DFT results

According to SevenNet-l3i5 (machine-learned potential), YZr2Al intermetallic (P4/mmm) (lattice fixed to that of ScZr2Al) (remark: without LO-TO splitting) has a highest Γ-point phonon frequency of 295 cm^-1.
At the HSE06 level, RhGe2 (rhodium germanide) (Fm-3m) (lattice fixed to that of RhSn2) (remark: without LO-TO splitting) shows a highest Γ-point phonon frequency of 82 cm^-1.
At the MACE-MPA-0 (machine-learned potential) level, TiAg3Se4 (titanium silver selenide) (P-43m) (remark: without LO-TO splitting) shows a highest Γ-point phonon frequency of 269 cm^-1.
According to HSE06, CV2 (P-3m1) (+3% uniaxial strain along [0001], other dimensions held) (remark: without LO-TO splitting) has a highest Γ-point phonon frequency of 688 cm^-1.
According to r2SCAN+D3(BJ)-ATM, CaSiTeO6 (P-6c2) (remark: without LO-TO splitting) has a highest Γ-point phonon frequency of 832 cm^-1.
According to PBEsol, CrC (Fm-3m) (+0.8% biaxial strain in the (110) plane) (remark: without LO-TO splitting) has a highest Γ-point phonon frequency of 492 cm^-1.
According to HSE06, Ag2ZnPbSe4 (silver zinc lead selenide) (I-42m) (pressure: 3 GPa) (remark: without LO-TO splitting) has a highest Γ-point phonon frequency of 228 cm^-1.
According to r2SCAN, ordered Hf0.2Zr0.8 (Immm) (ε_biax = +2% in the (010) plane) (remark: without LO-TO splitting) has a highest Γ-point phonon frequency of 164 cm^-1.
At the PBEsol level, In5GaP4Sb2 (C222) (ε_[010] = -0.5%, uniaxial) (remark: without LO-TO splitting) shows a highest Γ-point phonon frequency of 322 cm^-1.
According to optB88-vdW, CsLi2SbBr6 (R-3) (remark: without LO-TO splitting) has a highest Γ-point phonon frequency of 298 cm^-1.
According to SevenNet-l3i5 (machine-learned potential), CaPdF6 (calcium palladium fluoride) (Fm-3m) (remark: without LO-TO splitting) has a highest Γ-point phonon frequency of 634 cm^-1.
At the HSE12 level, Sr2CuS3 (strontium copper sulfide) (Immm) (remark: without LO-TO splitting) shows a highest Γ-point phonon frequency of 325 cm^-1.